| Crystal | Case | Theory | Remark | Result |
|---|---|---|---|---|
| amorphous TeO2 | reaction Te-O + H2O → Te-OH + H-O of one molecule with one Te-O bond, at one 2.13 Å bond picked for a low transition state, with the attacked Te bonded to 4 O, and the leaving O to 2 Te at an angle of 112° to the bond | PBE0-D3(BJ) on r2SCAN+rVV10 geometries | not checked against measurements; a learned potential made the glass; other bonds change too | energy of the molecule beside the bond before it reacts (relative to the free gas and the empty glass) -0.60 eV |
| Ti(cyclo[CCHCHCHCHCH])(C6H6) adsorbed on Si/Ti-terminated Ti5Si3(0001) | - | rev-vdW-DF2 | the program warned about an electronic state | work function change on adsorption (one adsorbate per 1.44 nm²) -0.70 eV; highest harmonic wavenumber of the adsorbate 3090 cm-1 |